Calculated properties

When tetragonal Ti2Rh (No. 139) (uniaxial strain ε = -3% along [001]) is calculated with GGA-PBEsol, the lowest zone-center optical phonon frequency (negative if imaginary) is 179.5 cm^-1.
We ran HSE on tetragonal BaZn2Al2 (No. 123) and found that its lowest zone-center optical phonon frequency (negative if imaginary) is 116.0 cm^-1.
When L12 ZrPt3 (No. 221) (-0.75% equibiaxial strain in (001)) is calculated with EAM (force field), the lowest zone-center optical phonon frequency (negative if imaginary) is 66.67 cm^-1.
When monoclinic Y3H3I2ClBr3 (No. 8) (using the Ac3H3I2ClBr3 cell parameters) is calculated with rVV10, the lowest zone-center optical phonon frequency (negative if imaginary) is 55.29 cm^-1.
We ran HSE12 on trigonal MnPt3Ga2 (No. 164) (remark: not the ground state) and found that its lowest zone-center optical phonon frequency (negative if imaginary) is 74.24 cm^-1.
When Rh2CuTi3 (Cmmm) is calculated with GGA-PBEsol, the lowest zone-center optical phonon frequency (negative if imaginary) is -79.91 cm^-1.
When tetragonal MgAgAs (No. 129) is calculated with PET-MAD-S 1.6 (machine-learned potential), the lowest zone-center optical phonon frequency (negative if imaginary) is 45.48 cm^-1.
When tetragonal ZrTiCo2Cu2In2 (No. 115) (under biaxial strain of +1.6% in the (110) plane, other dimensions fixed) is calculated with PET-MAD-S 1.6 (machine-learned potential), the lowest zone-center optical phonon frequency (negative if imaginary) is 48.22 cm^-1.
When tetragonal TiCu3Zn4 (No. 123) is calculated with GGA-PBEsol, the lowest zone-center optical phonon frequency (negative if imaginary) is 98.44 cm^-1, the e-ph resistivity at 300 K (I ∥ ab) is 19.37 micro-ohm cm, the c-axis electron-phonon resistivity at 300 K is 32.96 micro-ohm cm, the electron-phonon interaction constant lambda is 0.389 and the mean free path l_e of conduction electrons at 300 K is 6.021 nm.
We ran r²SCAN on rhombohedral InB4AsSb4 (No. 160) and found that its lowest zone-center optical phonon frequency (negative if imaginary) is 14.35 cm^-1.
When hexagonal LaPt2Al3 (No. 191) is calculated with r²SCAN, the lowest zone-center optical phonon frequency (negative if imaginary) is 86.52 cm^-1, the e-ph resistivity at 300 K (I ∥ ab) is 29.45 micro-ohm cm, the c-axis electron-phonon resistivity at 300 K is 18.00 micro-ohm cm, the electron-phonon interaction constant lambda is 0.831 and the mean free path l_e of conduction electrons at 300 K is 6.358 nm.
We ran rVV10 on β-InSe (P63/mmc) (-1% uniaxial strain along [1-100]) and found that its lowest zone-center optical phonon frequency (negative if imaginary) is 16.02 cm^-1.